La2PtAu2 (C2/m)
functional: r²SCAN
states at the Fermi level: 0.54 per eV per atom

ZrGa2Al (P4/mmm)
functional: r²SCAN
states at the Fermi level: 0.40 per eV per atom

Ni10Ga6B (P-31m)
functional: r²SCAN
states at the Fermi level: 0.38 per eV per atom

Tm3Pt (Pnma)
functional: r²SCAN
states at the Fermi level: 0.94 per eV per atom

Cs2Ce2ScS6 (C2/m)
functional: r2SCAN+rVV10
states at the Fermi level: 0.94 per eV per atom

PdCuAg2 (F-43m)
functional: r²SCAN
states at the Fermi level: 0.27 per eV per atom

ScHfPdCu (F-43m)
functional: r²SCAN
states at the Fermi level: 0.68 per eV per atom

Ca3Pd7P2 (Cmmm)
functional: r²SCAN
states at the Fermi level: 0.52 per eV per atom

BaAgIn (C2/m)
functional: r²SCAN
states at the Fermi level: 0.43 per eV per atom

ZnGa2Al2 (Ibam)
functional: r²SCAN
states at the Fermi level: 0.30 per eV per atom

SrLa3Ga2 (Pmc21)
functional: r²SCAN
states at the Fermi level: 0.59 per eV per atom

Mg3In4 (Cmmm)
functional: r²SCAN
states at the Fermi level: 0.36 per eV per atom

HfIrAl (P-62m)
functional: r²SCAN
states at the Fermi level: 0.44 per eV per atom

Heusler HoPd2Sn
functional: r²SCAN
states at the Fermi level: 0.45 per eV per atom

Y4Co3Ni (Pmm2)
functional: r²SCAN
states at the Fermi level: 0.45 per eV per atom

V4W3Ru (Pmmm)
functional: r²SCAN
states at the Fermi level: 0.43 per eV per atom